compound	space group	system	theory	result	experiment
CuRbTe3	C2/c	Cd on the Cu site, 1 in every 6 substituted	DFT-r2SCAN	unit-cell edge length a 7.960 Å; lattice parameter b 10.78 Å; unit-cell parameter c 8.035 Å; average bond length at the dopant site (5 nearest neighbors) 2.915 Å; volume change per atom 2.969 %	-
N2S3Cl2	P21	-	HSE06+D3	unit-cell edge length a 5.467 Å; lattice parameter b 8.831 Å; unit-cell parameter c 6.559 Å; crystallographic density Dx 2.086 g/cc; avg. NN distance rNN 1.804 Å; β (conventional cell) 101.3 degrees	-
Pt4Ni4Ge5Si3	Cm	Co substituting for Ni (next to 3 Ge and 3 Si), 1 in 8	DFT-r2SCAN	unit-cell edge length a 10.85 Å; lattice parameter b 7.098 Å; unit-cell parameter c 5.981 Å; average bond length at the dopant site (6 nearest neighbors) 2.359 Å; volume change per atom -0.396 %	-
LuLa3O6	R-3	-	DFT-r2SCAN	unit-cell edge length a 10.10 Å; unit-cell parameter c 11.67 Å	-
MnWNb14	P4/mmm	-	DFT-r2SCAN	unit-cell edge length a 6.505 Å; unit-cell parameter c 6.556 Å	-
HfTi2SiC4	P3m1	Zr substituting for Ti (site 1 of 2), 1 in 8	DFT-r2SCAN	unit-cell edge length a 3.379 Å; unit-cell parameter c 10.71 Å; average bond length at the dopant site (4 nearest neighbors) 2.148 Å; volume change per atom 1.625 %	-
CdSiP2 chalcopyrite	-	-	DFT-r2SCAN	unit-cell edge length a 5.694 Å; unit-cell parameter c 10.48 Å; crystallographic density Dx 3.957 g/cc; avg. NN distance rNN 2.334 Å; average distance from P to its 4 nearest neighbors 2.411 Å	a = 5.68, c = 10.431 Å (chalcopyrite), density 4 g/cm³ (chalcopyrite)
Al2MnTi	P4/mmm	-	DFT-r2SCAN	unit-cell edge length a 2.797 Å; unit-cell parameter c 7.653 Å	-